In3AlBi4 (space group R3m, no. 160) was studied in HSE, where its heat of formation equals -0.05 eV/atom.
Within HSE, CaBeSi2As4 (space group I-4, no. 82) is found to have a calculated E_g^dir of 1.552 eV.
Y4SiGe3 (space group Cm) was studied in r²SCAN, where its heat of formation equals -0.97 eV/atom.
NbZn (space group P21/m) was studied in PET-MAD-S 1.6 (machine-learned potential), where its K_0 equals 144 GPa.
Within LDA, Ba3SrMg2As4 (space group Cm, no. 8) is found to have a mixing energy relative to Ba2MgAs2 and Sr2MgAs2 in the Cmc21 structure of -6.716 meV/atom.
Within GGA-PBEsol, MgCd5Se4Te2 (space group P31m, no. 157) is found to have a cell volume per atom of 29.7 Å3/atom.
Sr2PtZn (space group Amm2, no. 38) was studied in rMS-RPBEl, where its heat of formation equals -0.51 eV/atom.
NbSnS2Se2 (space group P-6m2, no. 187) (P = 1 GPa) was studied in r2SCAN+D3(BJ) (remark: without LO-TO splitting), where its maximum zone-center phonon frequency (no LO-TO splitting) equals 372 cm⁻¹.